Calculated properties

## Zr-Fe-Cu compound Zr₃Fe₂Cu (P4/mmm)
r²SCAN results
average volume per atom: 16.2 Å³/atom

## Cd₃Se₂S (F222)
r²SCAN results
average volume per atom: 27.7 Å³/atom

## Pd-Cu-Al compound PdCuAl₂ (Fm3̄m)
r²SCAN results
average volume per atom: 13.6 Å³/atom

## W₂CoRuCu₃Ni (C2/m)
PET-OMat-S (machine-learned potential) results
average volume per atom: 12.9 Å³/atom